First-principles data

The C interstitial (C_i) in β-gallium sesquioxide (total magnetic moment 1 μB for q = +1 and 0 μB for q = 0, metastable configuration at q = +1) was studied in HISS (remark: one charge is never the lowest (negative U); the host also self-traps holes; such values missed their lab check), where its emission width at 0 K (hole capture at charge 0) equals 0.59 eV.
F substituting for Ni in an off-center position in nickel disilicide (#225) was studied in LAK + defect scattering theory (remark: not checked against measurements; the real crystal may never be dilute in its defects), where its residual resistivity in the dilute limit equals 36.3 μΩ cm per at.%.
The reaction SbH3(g) → SbH2* + H* (dissociative adsorption) at the two atoms of one dimer (bare Si and bare Si) on H-terminated Si(001)-(2×1) except at the reaction site (surface supercell of 2.36 nm²) was studied in HSE06-D3(BJ)//r2SCAN+rVV10 with a CCSD(T) cluster correction (remark: r2SCAN+rVV10 missed its lab check on barriers), where its activation barrier (from the adsorbed state) equals 0.52 eV, its transition-state energy (relative to the separated reactants) equals -0.27 eV and its reverse barrier equals 2.57 eV.
Within CCSD(T)//ωB97X-D3(BJ), the process AsCl2Br(g) + e⁻ → AsClBr(g) + Cl⁺(g) + 2e⁻ (remark: not checked against measurements) is found to have a thermochemical threshold energy at 0 K of 15.99 eV.
Within r2SCAN+rVV10, MeCHO adsorbed on bare Cu(111) (adsorbed without dissociation, 1.14/nm²) is found to have a shortest bond from adsorbate O to surface Cu of 2.13 Å, a largest change in C-O bond length on adsorption of 0.016 Å, a largest change in C-C bond length on adsorption of -0.014 Å and a largest change in C-H bond length on adsorption of -0.005 Å.
the gas-phase dissociative electron attachment e⁻ + WCp → W⁻ + Cp was studied in CCSD(T)//ωB97X-D3(BJ) (remark: not checked against measurements; some of this molecule's thresholds have a large triples correction; a ground state's spin is unsure; a structure keeps a stray imaginary mode), where its thermochemical threshold energy at 0 K equals 2.33 eV.
A Zn atom (neighbours O at 1.95, 1.98, 1.99 and 2.00 Å; nearest metal Zn at 2.77 Å; 3.06 Å from the defect) at interstitial H (charge 0; as H on metal; nearest metals Zn at 1.7 Å, Zn at 1.7 Å, Zn at 2.5 Å, Zn at 2.9 Å and Zn at 3.0 Å) in indium zinc oxide (amorphous, 1 In per 5 Zn) was studied in HSE06 on r2SCAN geometries (remark: a learned potential made the glass; the structure isn't a minimum in HSE06; the isotropic part lacks core polarization; this form is never the stable one in HSE06), where its isotropic ⁶⁷Zn hyperfine coupling equals -5.8 MHz, its principal ⁶⁷Zn hyperfine value (smallest in size) equals -5.4 MHz, its principal ⁶⁷Zn hyperfine value (middle in size) equals -5.6 MHz and its principal ⁶⁷Zn hyperfine value (largest in size) equals -6.5 MHz.
Within DD-r2SCAN, an Al dopant on a Zr site adjacent to a C dopant on an O site (Al_Zr–C_O) in hafnium zirconate (#7) (ordered alloy, lowest-energy configuration for each charge state) (remark: not checked against measurements) is found to have a transition level above valence band (+3/0) of 3.68 eV, a pressure coefficient of the transition level's height above the valence band (+3/0) of 1 meV/GPa and a pressure coefficient of the transition level's depth below the conduction band (+3/0) of 12 meV/GPa.
Within RPBE//rev-vdW-DF2, the reaction Si3H8* → SiH3SiH2SiH2* + H* on Si-terminated TiSi(210) (axes b < c < a) (remark: it probably has a faster way to split) is found to have an energy of the transition state relative to the gas-phase reactant of -0.67 eV.
the gas-phase dissociative electron attachment e⁻ + InHMe2 → InMe2 + H⁻ was studied in PBE0-D3(BJ)//ωB97X-D3(BJ) (remark: not checked against measurements), where its thermochemical threshold energy at 0 K equals 2.30 eV.
nickel monosilicide (#59) (cell chosen so that a < b) was studied in TASK (remark: not checked against measurements), where its ballistic conductance per area (across the (001) plane) equals 0.579 ×10¹⁵ S/m², its ballistic conductance per area (across the (100) plane) equals 0.496 ×10¹⁵ S/m², its ballistic conductance per area (across the (010) plane) equals 0.475 ×10¹⁵ S/m², its ballistic conductance per area (across the (110) plane) equals 0.492 ×10¹⁵ S/m², its ballistic conductance per area (across the (101) plane) equals 0.557 ×10¹⁵ S/m² and its ballistic conductance per area (across the (011) plane) equals 0.533 ×10¹⁵ S/m².
Within rev-vdW-DF2, the loss of one H atom from adsorbed SiH(CH3)2 to the Ru(0001) surface, leaving Si(CH3)2* and H* is found to have a Si-H distance in the transition state (breaking bond) of 2.33 Å, a magnitude of the transition state's imaginary frequency (rigid slab) of 355 cm-1 and a net Bader charge on the adsorbate in the transition state of 0.28 e.
Within PBE0-D3(BJ) on r2SCAN+rVV10 geometries, the reaction Si-CH3 + HCl → Si-Cl + CH4 of one molecule with one Si-CH3 bond in amorphous carbon-doped silicon oxide (SiCOH) with a methyl/Si molar ratio of two thirds (represented by Si27C18O45H54) (attack at the Si of one SiO3C1 unit, 1.84 Å bond taken as typical, leaving C attached to 3 H and 1 Si at 107°, 112° and 113° to this bond) (remark: the same calculation in r2SCAN+rVV10 missed its lab check on reaction energies; the glass is a bond-switching model) is found to have a reaction energy (from the free gas and the empty glass, with the by-product removed to the gas, negative if favourable) of -1.00 eV.
Within harmonic transition-state theory on r2SCAN+rVV10//rev-vdW-DF2, Al–Cl bond cleavage in adsorbed AlCl on Rh(211), leaving Al* and Cl* (remark: the same calculation in rev-vdW-DF2 missed its lab check on barriers; the slab's lower magnetic state isn't used) is found to have a log10 of the forward rate constant in s⁻¹ (200 °C) of 7.3, a log10 of the forward rate constant in s⁻¹ (300 °C) of 8.1, a log10 of the forward rate constant in s⁻¹ (400 °C) of 8.7, a log10 of the backward rate constant in s⁻¹ (300 °C, per site at unit coverages) of 8.1 and a log10 of the reaction probability per collision from the gas (300 °C) of 0.0.
Within r2SCAN, the monoclinic P21/c phase of HfO2 with 12.5% of its cations replaced by Si plane by plane in adjacent cation planes normal to a of the polar phase (σ = 0, Hf28Si4O64 supercell) (remark: not checked against measurements) is found to have a computed band gap (counting any defect levels) of 4.32 eV.
Within harmonic transition-state theory on RPBE//rev-vdW-DF2, scission of Si3H8* into SiH3SiH2SiH2* and H* on the (100) face of the δ phase of Ni2Si terminated by Ni (axes b < a < c) (remark: an adsorbate has partly split; the barrier may be too low, as DFT didn't follow the whole path; it probably has a faster way to split) is found to have a log10 of the forward rate constant in s⁻¹ (200 °C) of 13.0, a log10 of the forward rate constant in s⁻¹ (300 °C) of 13.0, a log10 of the forward rate constant in s⁻¹ (400 °C) of 13.0 and a log10 of the backward rate constant in s⁻¹ (300 °C, per site at unit coverages) of 7.5.
A C dopant on an Al site adjacent to an O self-interstitial (C_Al–O_i) in alpha-aluminum(III) oxide (global-minimum configuration found for each charge state) was studied in DD-r2SCAN (remark: not checked against measurements), where its relaxation volume (charge -3, Fermi level at the valence band top) equals 22.4 Å³, its relaxation volume (charge -3, Fermi level at the conduction band bottom) equals -1.8 Å³, its slope of the formation energy with tensile biaxial strain in the (001) plane (charge -3, Fermi level at the valence band top) equals -792 meV/%, its slope of the formation energy with tensile strain under uniaxial stress along [100] (charge -3, Fermi level at the valence band top, minimum over orientations) equals -333 meV/% and its slope of the formation energy with tensile strain under uniaxial stress along [100] (charge -3, Fermi level at the valence band top, maximum over orientations) equals -199 meV/%.
Within harmonic transition-state theory on rev-vdW-DF2, the reaction AlH(CH3)2* + TiCl4* → AlH(CH3)2Cl* + TiCl3* on Al-terminated Al3Ti(110) (remark: this method missed its lab check on barriers; the program warned about an electronic state) is found to have a log10 of the forward rate constant in s⁻¹ (200 °C, per site at unit coverages) of 8.5, a log10 of the forward rate constant in s⁻¹ (300 °C, per site at unit coverages) of 9.4, a log10 of the forward rate constant in s⁻¹ (400 °C, per site at unit coverages) of 10.0 and a log10 of the backward rate constant in s⁻¹ (300 °C, per site at unit coverages) of 11.2.
Within ωB97M-V/SMD//B3LYP-D4 with 12 explicit outer waters, the aqueous half-reaction [Ir(NH3)4(H2O)2]⁴⁺ + e⁻ ⇌ [Ir(NH3)4(H2O)2]³⁺ (remark: the method's mean absolute error on like measurements is 0.19 V) is found to have a standard reduction potential vs SHE of 3.33 V.
Within transition-state theory on optB88-vdW//r2SCAN+rVV10, (dimethylamino)trimethylsilane adsorbed on OH-terminated amorphous Ta2O5 (4.7 OH nm⁻²) (1.27 nm² slab cell, gas phase at 10 Pa) (remark: not checked against measurements; one patch of a glass that a learned potential made; the slab has a lower form) is found to have a log10 of the equilibrium fractional coverage by the intact molecule, ignoring reactions (250 °C) of -3.6.
SiH4/β-Mo2N(001) (clean surface) (adsorbed without dissociation, 0.69/nm²) was studied in r2SCAN+rVV10 (remark: the surface is metastable, as it has a lower form; at best metastable, as a reacted form is lower in r2SCAN+rVV10), where its deformation energy of the surface equals 0.32 eV, its deformation energy of the adsorbate equals 2.33 eV, its interaction energy of the deformed adsorbate and surface equals -3.86 eV, its nonlocal dispersion term of the adsorption energy equals -0.29 eV, its zero-point energy change on adsorption equals 0.03 eV and its highest harmonic wavenumber of the adsorbate equals 2195 cm-1.
polar orthorhombic (Pca21) Hf0.5Zr0.5O2 with Ba on 3.12% of the cation sites and compensating vacancies on 1.56% of the O sites ((001) film, ε_xx = ε_yy = +2%, single SQS cell (Zr16Hf15BaO63)) was studied in r2SCAN (remark: not checked against measurements), where its computed band gap (counting any defect levels) equals 4.16 eV.
Within HSE06-D3(BJ)//r2SCAN+rVV10, the ligand transfer O* + NbF5 → O-NbF4* + F*, which hands F to a top Cu atom (originally bonded to 1 O) on (111)-oriented Cu2O with a clean surface (cell area 1.24 nm²) (remark: not checked against measurements; a ligand has nearly transferred in the adsorbed state; a surface atom is also pulled from its site; an electron probably moves on adsorption; its electronic state is in doubt; other bonds change too; the surface has already gained unpaired spins) is found to have an adsorption energy before reaction (negative if bound) of -1.08 eV.
Within PBE0-D3(BJ), gaseous BiH2(hmds) (hmds: bis(trimethylsilyl)amido) is found to have a Bi-H distance (centre to ligand) of 1.798 Å, a Bi-N distance (centre to ligand) of 2.150 Å, an intrinsic atomic orbital charge on the central Bi of 0.63 e and a Bader charge on the central Bi of 1.11 e.
The Al interstitial (Al_i) in 2H-tungsten(IV) selenide (#194) was studied in r2SCAN+rVV10 with HSE06 band edges + a hydrogenic model with r2SCAN's band mass (remark: a lower state may be missing), where its transition level above valence band (+1/0) equals 1.45 eV and its transition level below conduction band (+1/0) equals 0.06 eV.
An O atom (bonded to Mo, and to 2 W of the surface) of intact adsorbed MoO2Cl2 on clean W(110) (surface coverage 0.88 nm⁻²) was studied in PBEsol ΔSCF on r2SCAN+rVV10 geometries (remark: not checked against measurements; partly dissociated, with a bond stretched by over 18%; at best metastable, as a reacted form is lower), where its core-level O 1s binding-energy shift (relative to O bonded to Mo in gaseous MoO2Cl2, after adding the adsorbate-free surface's work function) equals -3.04 eV.
Within CCSD(T)//ωB97X-D3(BJ), the gas-phase dissociative electron attachment e⁻ + MgMe(NH2) → Mg(NH2)⁻ + CH3 (remark: not checked against measurements) is found to have a thermochemical threshold energy at 0 K of 1.66 eV.
Pca2₁ Hf0.25Zr0.75O2 with an uncompensated oxygen-vacancy concentration of 1.56% of the O sublattice (zero stress, single Zr24Hf8O63 SQS, lowest-energy unconstrained switching path found, 32 f.u. reversed) was studied in r2SCAN+rVV10 (remark: not checked against measurements; a path that begins at a vacancy wasn't tried), where its switching barrier equals 49.3 meV per formula unit.
Within r2SCAN, a single Al self-diffusion hop by the vacancy mechanism in Al3Cu2 (#164) (migration path within the Al 2d sublattice, length 2.8 Å, fractional vector [0.33, 0.67, 0.3]) (remark: not checked against measurements) is found to have an energy barrier of 0.55 eV.
the gas-phase dissociative ionization e⁻ + SiH2I → SiH2⁺ + I + 2 e⁻ was studied in CCSD(T)//ωB97X-D3(BJ) (remark: not checked against measurements), where its thermochemical threshold energy at 0 K equals 11.29 eV.
non-polar orthorhombic (Pbcn) HfO2 with uncompensated vacancies on 1.56% of the O sites (σ = 0, Hf32O63 supercell) was studied in HSE06 on r2SCAN+rVV10 geometries (remark: not checked against measurements), where its computed band gap (counting any defect levels) equals 2.86 eV.
RhLaSi (#198) (r2SCAN-optimized geometry) was studied in r2SCAN, where its product ρλ of resistivity and mean free path (constant mean free path) equals 37.8 ×10⁻¹⁶ Ω m².